Calculated properties

SrInAlGe₂ in No. 156, (112̄0)-oriented surface, 4.4-Å-thick slab by r2SCAN -> conduction band minimum below the vacuum level 3.53 eV